Computed values

We ran SevenNet-0 (machine-learned potential) on SrAg3Al2 in P6/mmm and found that its formation energy from the elements is -0.27 eV per atom.

We ran optPBE-vdW on FePt4PdSb in P4/mmm (remark: doubtful: it includes the strain energy of another functional's geometry) and found that its formation energy from the elements is -0.21 eV per atom.

When Ag8In in I4/mmm, tetragonal is calculated with PET-OMAD-S (machine-learned potential), the formation energy from the elements is -0.02 eV per atom.

When LuCuCoP2 in I-4m2 is calculated with r²SCAN, the formation energy from the elements is -0.78 eV per atom.

When CrIn12 in Im-3, cubic is calculated with r²SCAN (remark: not the ground state), the formation energy from the elements is 0.02 eV per atom.

We ran PET-OMat-S (machine-learned potential) on TaTi2S2Se4 in Cm, monoclinic (remark: doubtful: it includes the strain energy of another functional's geometry) and found that its formation energy from the elements is -1.08 eV per atom.

We ran r2SCAN+rVV10 on TiTaO4 in P2/c, monoclinic (remark: doubtful: it includes the strain energy of another functional's geometry) and found that its formation energy from the elements is -3.21 eV per atom.

When NbIr3 in P63/mmc, hexagonal is calculated with DFT-LDA, the formation energy from the elements is -0.66 eV per atom.

When BaPtN in P42/mmc, tetragonal is calculated with LAK, the formation energy from the elements is -0.84 eV per atom.

We ran GGA-PBEsol on ScTiRu in Pmmm, orthorhombic and found that its formation energy from the elements is -0.38 eV per atom.

We ran PET-OMAD-S+D3(BJ) (machine-learned potential) on ordered Sb2SSe1.5Te0.5 in Pm, monoclinic and found that its formation energy from the elements is -0.22 eV per atom.

We ran GGA-PBEsol on CaGaAlSe2TeS in P1, triclinic and found that its formation energy from the elements is -0.99 eV per atom.

We ran optB88-vdW on MgCu2O3 in Cmmm, orthorhombic (remark: doubtful: it includes the strain energy of another functional's geometry) and found that its formation energy from the elements is -1.32 eV per atom.

We ran PET-OMat-S (machine-learned potential) on Mg2BeCd3S6 in P3m1 and found that its formation energy from the elements is -0.90 eV per atom.

We ran DFT-LDA on ordered Mg0.25Hg0.75Se0.5Te0.5 in Cmm2, orthorhombic and found that its formation energy from the elements is -0.38 eV per atom.

We ran GGA-PBEsol on Ag3AsSe4 in P-43m and found that its formation energy from the elements is 0.00 eV per atom.

We ran MACE-MPA-0 (machine-learned potential) on Ca3ScNSb2 in Immm and found that its formation energy from the elements is -1.18 eV per atom.

When Lu3O4Br in P4/mmm is calculated with HSE, the formation energy from the elements is -3.30 eV per atom.

We ran GGA-PBEsol on CrMoPAs3 in Cm and found that its formation energy from the elements is -0.33 eV per atom.

We ran HSE06+D3(BJ) on Sn3Se4Te2 in P-6m2, hexagonal (remark: doubtful: it includes the strain energy of another functional's geometry) and found that its formation energy from the elements is -0.10 eV per atom.

When Ti4RuRh in P4/mmm, tetragonal is calculated with GGA-PBEsol, the formation energy from the elements is -0.58 eV per atom.

When Sr3NiN2O in P4/mmm, tetragonal is calculated with DFT-LDA (remark: not the ground state; doubtful: it includes the strain energy of another functional's geometry), the formation energy from the elements is -1.59 eV per atom.

We ran GGA-PBEsol on In4N2PAs in P3m1, trigonal and found that its formation energy from the elements is 0.09 eV per atom.

When Ag2HgSiSe2Te2 in Pm, monoclinic is calculated with GGA-PBEsol, the formation energy from the elements is -0.14 eV per atom.